With r2SCAN, we obtain for orthorhombic CaZn5Ga2 (Immm) an electrons per atom (filled shells, Zn 3d) of 10, a band centre from the Fermi level (filled shells, Zn 3d) of -7.71 eV, an electrons per atom (filled shells, Ga 4s) of 1.6, a band centre from the Fermi level (filled shells, Ga 4s) of -6.76 eV, an electrons per atom (filled shells, Ga 4p) of 3.6 and a band centre from the Fermi level (filled shells, Ga 4p) of -3.01 eV. With r2SCAN, we obtain for monoclinic La8NiAl2 (C2/m) an electrons per atom (filled shells, Al 3p) of 2.1 and a band centre from the Fermi level (filled shells, Al 3p) of -1.33 eV. With r2SCAN+rVV10, we obtain for triclinic C9H6N2OS2 (P-1) an electrons per atom (filled shells, N 2p) of 3.6, a band centre from the valence band top (filled shells, N 2p) of -5.32 eV, an electrons per atom (filled shells, S 3p) of 4.0 and a band centre from the valence band top (filled shells, S 3p) of -2.61 eV. Calculations on C10H4N2S4 (P21/c) with r2SCAN+rVV10 yield an electrons per atom (filled shells, C 2p) of 2.6, a band centre from the valence band top (filled shells, C 2p) of -5.05 eV, an electrons per atom (filled shells, H 1s) of 0.7, a band centre from the valence band top (filled shells, H 1s) of -6.50 eV, an electrons per atom (filled shells, N 2p) of 3.5 and a band centre from the valence band top (filled shells, N 2p) of -3.96 eV. With r2SCAN, we obtain for orthorhombic YbAsS (Pnma) an electrons per atom (filled shells, Yb 5d) of 1.8, an electrons per atom (filled shells, Yb 4f) of 13.5, a band centre from the Fermi level (filled shells, Yb 4f) of -0.99 eV, an electrons per atom (filled shells, As 4s) of 1.6, a band centre from the Fermi level (filled shells, As 4s) of -10.37 eV and an electrons per atom (filled shells, As 4p) of 3.3. With r2SCAN, we obtain for tetragonal Mn2RuIr9 (P4/mmm) an electrons per atom (filled shells, Mn 3d) of 5.6, a band centre from the Fermi level (filled shells, Mn 3d) of -2.90 eV, an electrons per atom (filled shells, Ru 4d) of 7.2, a band centre from the Fermi level (filled shells, Ru 4d) of -3.52 eV, an electrons per atom (filled shells, Ir 5d) of 7.9 and a band centre from the Fermi level (filled shells, Ir 5d) of -3.67 eV. Calculations on tetragonal Ba2Ag4GeBi3 (P-4m2) with r2SCAN+rVV10 yield an electrons per atom (filled shells, Ba 5p) of 6.0, a band centre from the Fermi level (filled shells, Ba 5p) of -13.84 eV, an electrons per atom (filled shells, Ag 4d) of 9.8, a band centre from the Fermi level (filled shells, Ag 4d) of -4.90 eV, an electrons per atom (filled shells, Ge 4s) of 1.8 and a band centre from the Fermi level (filled shells, Ge 4s) of -7.94 eV. With r2SCAN, we obtain for rhombohedral La4Ga3 (R-3m) an electrons per atom (filled shells, Ga 4p) of 2.0 and a band centre from the Fermi level (filled shells, Ga 4p) of -1.35 eV. Calculations on tetragonal Pt9AgIn2 (P4/mmm) with r2SCAN yield an electrons per atom (filled shells, Pt 5d) of 9.0, a band centre from the Fermi level (filled shells, Pt 5d) of -3.12 eV, an electrons per atom (filled shells, Ag 4d) of 9.8, a band centre from the Fermi level (filled shells, Ag 4d) of -4.45 eV, an electrons per atom (filled shells, In 5s) of 1.1 and a band centre from the Fermi level (filled shells, In 5s) of -6.80 eV. With r2SCAN, we obtain for hexagonal Ti6PdGe2 (P-62m) an electrons per atom (filled shells, Ge 4p) of 3.2 and a band centre from the Fermi level (filled shells, Ge 4p) of -3.06 eV. Calculations on orthorhombic CrRu5Ir6 (Cmmm) with r2SCAN yield an electrons per atom (filled shells, Cr 3d) of 4.9, a band centre from the Fermi level (filled shells, Cr 3d) of -2.34 eV, an electrons per atom (filled shells, Ru 4d) of 7.2, a band centre from the Fermi level (filled shells, Ru 4d) of -3.27 eV, an electrons per atom (filled shells, Ir 5d) of 7.8 and a band centre from the Fermi level (filled shells, Ir 5d) of -3.83 eV. Calculations on tetragonal Hf2Pd2Ge (P4/mbm) with r2SCAN yield an electrons per atom (filled shells, Hf 5d) of 2.9, a band centre from the Fermi level (filled shells, Hf 5d) of -2.93 eV, an electrons per atom (filled shells, Pd 4d) of 9.1, a band centre from the Fermi level (filled shells, Pd 4d) of -4.33 eV, an electrons per atom (filled shells, Ge 4s) of 1.5 and a band centre from the Fermi level (filled shells, Ge 4s) of -8.85 eV. Calculations on Tl2ZrW3O12 (C2) with r2SCAN yield an electrons per atom (filled shells, W 5d) of 3.1, a band centre from the valence band top (filled shells, W 5d) of -4.04 eV, an electrons per atom (filled shells, O 2p) of 4.8 and a band centre from the valence band top (filled shells, O 2p) of -2.23 eV. Calculations on orthorhombic Nb12SnSb3 (Pmmm) with r2SCAN yield an electrons per atom (filled shells, Nb 4d) of 4.4, a band centre from the Fermi level (filled shells, Nb 4d) of -1.78 eV, an electrons per atom (filled shells, Sn 5s) of 1.2, a band centre from the Fermi level (filled shells, Sn 5s) of -8.30 eV, an electrons per atom (filled shells, Sn 5p) of 2.9 and a band centre from the Fermi level (filled shells, Sn 5p) of -3.04 eV. Calculations on orthorhombic BaLaAg5Al5 (Pmmm) with r2SCAN yield an electrons per atom (filled shells, Ag 4d) of 9.7, a band centre from the Fermi level (filled shells, Ag 4d) of -5.42 eV, an electrons per atom (filled shells, Al 3p) of 2.6 and a band centre from the Fermi level (filled shells, Al 3p) of -2.80 eV. Calculations on RbScCr2O8 (C2/m) with r2SCAN yield an electrons per atom (filled shells, O 2p) of 4.7 and a band centre from the valence band top (filled shells, O 2p) of -1.99 eV. With r2SCAN, we obtain for orthorhombic Sr4Al3Ge (Pmm2) an electrons per atom (filled shells, Al 3p) of 2.8, a band centre from the Fermi level (filled shells, Al 3p) of -1.41 eV, an electrons per atom (filled shells, Ge 4s) of 1.5, a band centre from the Fermi level (filled shells, Ge 4s) of -8.07 eV, an electrons per atom (filled shells, Ge 4p) of 3.7 and a band centre from the Fermi level (filled shells, Ge 4p) of -1.80 eV. Calculations on orthorhombic Ca3Pd4P4 (Pmmm) with r2SCAN yield an electrons per atom (filled shells, Pd 4d) of 9.3, a band centre from the Fermi level (filled shells, Pd 4d) of -3.52 eV, an electrons per atom (filled shells, P 3p) of 4.1 and a band centre from the Fermi level (filled shells, P 3p) of -3.76 eV. Calculations on ZrAgZn (C2/m) with r2SCAN yield an electrons per atom (filled shells, Zr 4d) of 3.3, a band centre from the Fermi level (filled shells, Zr 4d) of -1.54 eV, an electrons per atom (filled shells, Ag 4d) of 9.8, a band centre from the Fermi level (filled shells, Ag 4d) of -5.11 eV, an electrons per atom (filled shells, Zn 3d) of 9.9 and a band centre from the Fermi level (filled shells, Zn 3d) of -7.31 eV. Calculations on orthorhombic C4H6N4O2 (Cmcm) with r2SCAN+rVV10 yield an electrons per atom (filled shells, N 2p) of 3.9 and a band centre from the valence band top (filled shells, N 2p) of -5.07 eV. Calculations on orthorhombic BiInSn2Se5 (Cmc21) with r2SCAN+rVV10 yield an electrons per atom (filled shells, Sn 5s) of 1.9, a band centre from the valence band top (filled shells, Sn 5s) of -5.63 eV, an electrons per atom (filled shells, Sn 5p) of 1.7, an electrons per atom (filled shells, Se 4p) of 4.5 and a band centre from the valence band top (filled shells, Se 4p) of -2.48 eV. Calculations on CsCdRhBr6 (P312) with r2SCAN+rVV10 yield an electrons per atom (filled shells, Br 4p) of 5.4 and a band centre from the valence band top (filled shells, Br 4p) of -1.97 eV. With r2SCAN, we obtain for tetragonal LaRhCuGa2 (I-4m2) an electrons per atom (filled shells, La 5d) of 2.1, a band centre from the Fermi level (filled shells, La 5d) of -2.50 eV, an electrons per atom (filled shells, La 4f) of 0.2, a band centre from the Fermi level (filled shells, La 4f) of -1.80 eV, an electrons per atom (filled shells, Rh 4d) of 8.4 and a band centre from the Fermi level (filled shells, Rh 4d) of -2.51 eV. Calculations on orthorhombic Ba6Sb2N (Cmce) with r2SCAN+rVV10 yield an electrons per atom (filled shells, N 2p) of 4.7 and a band centre from the Fermi level (filled shells, N 2p) of -2.09 eV.